Simulation summary

CoS (cobalt(II) sulfide) (space group P4/nmm), (001)-oriented surface by r²SCAN+rVV10 -> surface energy per unit area 0.24 J m⁻²
Ge (germanium) (space group P21), (111)-oriented surface by r²SCAN -> surface energy per unit area 0.90 J m⁻² [measured: Ge (Fd-3m): surface energy = 1.06 J/m² ((111) face)]
zinc-blende copper(I) iodide (110) surface by r²SCAN -> surface energy per unit area 0.14 J m⁻²
Fe3Mo2Si (110) surface (space group P4332) by r²SCAN -> surface energy per unit area 2.67 J m⁻²
WBaRa2O6 (111) surface (space group Fm-3m) by r²SCAN (remark: perhaps lowered by a distortion) -> surface energy per unit area 0.71 J m⁻²
NiMn2O4 (space group P4122), (110) surface by r²SCAN+U -> surface energy per unit area 1.15 J m⁻²
Cs8O5N9SeF (-111) surface (space group P1) by r²SCAN+rVV10 (remark: perhaps lowered by a distortion) -> surface energy per unit area 0.26 J m⁻²
ScCsS2 (130) surface (space group C2/c) by r²SCAN -> surface energy per unit area 0.16 J m⁻²